Calculated properties

crystal & space group & case & theory & remark & result \\
\hline
Li2PdIn & F-43m & - & PBEsol & - & density of states within about 0.2 eV of the Fermi level 0.371 states/eV per atom; mean Fermi velocity 8.840 10⁵ m/s; shear modulus (Hill average) 22.45 GPa; Young's modulus (Hill average) 60.70 GPa; elastic constant C11 78.72 GPa; elastic constant C12 62.92 GPa \\
CmSi$_2$ & I4$_1$/amd, no. 141 & - & r²SCAN & - & volume 19 Å³/atom \\
monoclinic Mg$_{4}$SSe$_{6}$Sn$_{4}$Te & Cm & - & MACE-MPA-0 (machine-learned potential) & - & bulk modulus 35 GPa \\
AgNCO & P2$_1$/m, no. 11 & under 4.5 GPa pressure & PBEsol+D3(BJ) & - & hole mass (harmonic mean over directions) 1.181 m_e \\
Au7Zn2 & P-31m & - & PBEsol & - & energy of formation -0.1 eV/atom \\
PtNbS$_2$Se$_2$ & Pm, no. 6 & under 2 GPa pressure & GFN1-xTB (tight binding) & doubtful: it relaxed to a cell whose proportions differ from the given one's by over 8% & volume 16 Å³/atom \\
Sc$_2$Si$_4$O$_{11}$ & P-1, no. 2 & [100] axis strained uniaxially by -1.6% & LDA & - & mean electron mass 1.80 m_e \\
PtCo$_5$NbTi & Pmm2, no. 25 & - & r²SCAN & - & bulk modulus 252 GPa \\